Calculated properties

Rh(C2H4)2Cp adsorbed on Rh(211) by rev-vdW-DF2 (remark: some starts fell apart, so it may be short-lived) -> shortest rhodium-rhodium bond from adsorbate to surface 2.71 angstrom, nearest surface Rh distance from adsorbate C 2.11 angstrom, maximum Rh–C bond distance in the adsorbate 2.20 angstrom, length of the longest C-C bond within the adsorbed species 1.49 angstrom